RPBE gives Ni_6 cluster adsorbed on Cu(100) (lowest-energy geometry found, no chemical reaction with the support) (remark: the same calculation in r2SCAN+rVV10 missed its lab check) an energy released per atom when isolated adatoms aggregate into the cluster (positive if exothermic) of 0.51 eV, a dissociation energy for loss of one atom as an isolated adatom of 0.84 eV, an E<sub>form</sub> per atom (vs. bulk metal) of 0.67 eV, a binding energy per atom relative to free atoms (positive = bound) of 3.46 eV and an E<sub>frag</sub> (3 + 3 atoms, fragments adsorbed) of 1.29 eV.
scalar-relativistic r²SCAN gives an isolated neutral Zn–Os atom pair (lowest electronic state found, unrestricted calculation) a ⟨S²⟩(R = 0.8 Å) of 0.00, a ⟨S²⟩(R = 0.9 Å) of 0.00, a ⟨S²⟩(R = 1 Å) of 0.00, a ⟨S²⟩(R = 1.1 Å) of 0.00, a ⟨S²⟩(R = 1.2 Å) of 0.00 and a ⟨S²⟩(R = 1.3 Å) of 0.00.
scalar-relativistic CCSD(T) gives an isolated neutral He–Br atom pair (lowest-energy state found, classical scattering from the repulsive branch, as a function of c.m. collision energy) (remark: not checked against measurements) a momentum-transfer cross section at 100 eV of 1.45 Å², a momentum-transfer cross section at 300 eV of 0.713 Å², a momentum-transfer cross section at 1000 eV of 0.263 Å² and a momentum-transfer cross section at 3000 eV of 0.0938 Å².
PBE0-D3(BJ)/SMD//B3LYP-D4 with no outer waters gives the aqueous equilibrium [La(H2O)9]³⁺ + C5H7O2⁻ ⇌ [La(C5H7O2)(H2O)7]²⁺ + 2 H2O (ligand, in any protonation state: acetylacetonate) (remark: the same calculation in ωB97M-V/SMD missed its lab check; the method's mean absolute error on like measurements is 8.8 log units) a log stability constant (log₁₀ K) at 25 °C of 12.0.
r²SCAN+rVV10 predicts that Pd/h-BN (one Pd atom, pristine unsupported monolayer) (adsorption site, 72-atom periodic sheet) has an E<sub>HOMO</sub> − E<sub>vac</sub> (atom side) of -4.64 eV and an E<sub>LUMO</sub> − E<sub>vac</sub> (atom side) of -2.43 eV.
r²SCAN+rVV10 predicts that a Ru adatom on Mo(110) has a distance to the closest Mo atom at the energetically most favorable site of 2.37 Å, a Δz from the clean surface's topmost atom, at the most stable binding site of 1.79 Å, a Bader charge at the preferred adsorption site of -0.62 e and a magnitude of the adatom's Hirshfeld magnetic moment (spin only) at the lowest-energy site of 0.00 Bohr magnetons.
HSE06 (partly with r²SCAN force constants) + T-matrix and Boltzmann transport gives a silicon atom occupying a hafnium lattice site in baddeleyite-type hafnia (isotropic average, 1×10²⁰ cm⁻³ neutral defects, Si displaced from the lattice site after relaxation) (remark: the same calculation in r2SCAN missed its lab check; the host's anharmonic force constants fit less well than usual) a phonon thermal conductivity k<sub>ph</sub> at 300 K for a Casimir length of 20 nm of 4.34 W m⁻¹ K⁻¹, a phonon thermal conductivity k<sub>ph</sub> at 300 K for a Casimir length of 100 nm of 6.23 W m⁻¹ K⁻¹ and a phonon thermal conductivity k<sub>ph</sub> at 300 K for a Casimir length of 1000 nm of 8.49 W m⁻¹ K⁻¹.
HSE06 ΔSCF on r²SCAN+rVV10 geometries predicts that an O atom (in C8H11O2Si; bonded to C and Si; one of 2 alike) of the adsorbed product of the step N-H* + SiPh(OMe)3 → N-SiPh(OMe)2* + MeOH on β-Si<sub>3</sub>N<sub>4</sub>(0001) surface with 6.0 NH<sub>2</sub> and 6.0 NH groups per nm² (surface coverage 0.67 nm⁻²) (remark: not checked against measurements; the product may have lower forms) has a core-level O 1s binding-energy shift (relative to O bonded to C and Si in gaseous SiPh(OMe)3) of -1.37 eV.
r²SCAN+rVV10//rev-vdW-DF2 gives the reaction CH3CH(CH2)CH3* → CH3CH(CH2)CH2* + H* on Al/Ir-terminated IrAl(110) (remark: not checked against measurements) a reaction energy for separately adsorbed reactants and products of -0.33 eV.
harmonic transition-state theory on RPBE//rev-vdW-DF2 predicts that the surface reaction RhCl(CO)<sub>2</sub>(a) → RhCl(CO)(a) + CO(a) on Si-terminated MnP-structured RhSi(011) (axes b < a < c) (remark: it probably has a faster way to split; DFT didn't follow the whole path) has a log10 of the forward rate coefficient in s⁻¹ at 200 °C of 12.0, a log10 of the forward rate coefficient in s⁻¹ at 300 °C of 12.2, a log10 of the forward rate coefficient in s⁻¹ at 400 °C of 12.4, a log₁₀(k_−1/s⁻¹), reverse step, per site with θ = 1 for each reacting adsorbate, T = 300 °C of 12.5 and a log10 of the reactive sticking coefficient at 300 °C of 0.0.
DD-r²SCAN predicts that As on O's site in beta-Ga2O3 in C2/m (on the O site with 3 Ga neighbours at a mean 1.91 Å, net spin 1 μB at charge 0 and 0 μB at charge -1) (remark: one charge is never the lowest (negative U); such values missed their lab check) has a ΔE<sub>rel</sub> at q = 0, initial geometry q = -1 of 1.13 eV, a Huang–Rhys factor in charge state 0, starting from the geometry of charge state -1 of 39, a ħω_eff, charge state q = 0, along the 0/-1 configuration coordinate of 24 meV, a ΔE<sub>rel</sub> at q = -1, initial geometry q = 0 of 1.17 eV, a Huang–Rhys factor in charge state -1, starting from the geometry of charge state 0 of 38 and a ħω_eff, charge state q = -1, along the 0/-1 configuration coordinate of 26 meV.
DLPNO-CCSD(T)/CBS//B3LYP-D4 plus ωB97M-V/SMD solvation gives the aqueous cleavage of the Si-C bond of Si(OH)3-C2H5 (a cluster model of a low-k film, as made or after a plasma) by water (3 further explicit waters, in pure water, dissociative path) (remark: this method missed its lab check) a Gibbs free energy of the reactant complex relative to the separated reactants at 25 °C of 16.5 kJ mol⁻¹, a Gibbs energy of the first transition state relative to the separated reactants (Si-C breaks and 3 H transfers, 25 °C) of 217.8 kJ/mol, a Gibbs energy of the reaction intermediate referenced to the infinitely separated reactants (after bond scission, with no group in its place, 25 °C) of 124.5 kJ mol⁻¹ and a relative free energy of the product complex (PC) at 25 °C, with the sum of the isolated reactants set to zero of -76.5 kJ mol⁻¹.